Simulation summary

Within scalar-relativistic Hartree-Fock, an isolated neutral Nb–Sb atom pair (lowest-lying state found, classical elastic scattering, repulsive part of the interaction, vs. relative kinetic energy) (remark: not checked against measurements) is found to have a momentum-transfer cross section at 100 eV of 5.61 Å², a momentum-transfer cross section at 300 eV of 3.45 Å², a momentum-transfer cross section at 1000 eV of 1.89 Å² and a momentum-transfer cross section at 3000 eV of 1.02 Å². Within B2GP-PLYP-D3(BJ)//ωB97X-D3(BJ), the gas-phase dissociative ionization e⁻ + SnH2(OH) → SnH(OH) + H⁺ + 2 e⁻ (remark: not checked against measurements) is found to have a 0 K thermochemical threshold energy of 14.96 eV. Within DFT-HSE06, interstitial Ru in monoclinic HfO2 [P21/c] (charge +2, spin 1, about Ci symmetry, nucleus: Hf with 7 O at 2.03 to 2.23 Å, 3.8 Å from the atom with the most spin, mean of 2 alike) (remark: hardly checked against measurements for such a metal; the ground state is unsure; the isotropic part lacks core polarization) is found to have a ¹⁷⁷Hf HFC principal value Aii (lowest in magnitude) of 3.35 MHz, a ¹⁷⁷Hf HFC principal value Aii (second largest in magnitude) of 3.43 MHz and a largest-magnitude principal value of the ¹⁷⁷Hf hyperfine tensor of 4.63 MHz. Within rev-vdW-DF2, Al(iPr2AMD)(CH₃)₂ adsorbed on CoAl(110) with mixed Al–Co termination (iPr-amd: N,N'-diisopropylacetamidinate) (remark: this method missed its lab check on binding energies) is found to have an adsorption Gibbs free energy ΔG_ads(T, p) at T = 200 °C and p = 10 Pa, harmonic approximation of 0.34 eV, an adsorption Gibbs free energy ΔG_ads(T, p) at T = 300 °C and p = 10 Pa, harmonic approximation of 0.71 eV and an adsorption Gibbs free energy ΔG_ads(T, p) at T = 400 °C and p = 10 Pa, harmonic approximation of 1.06 eV.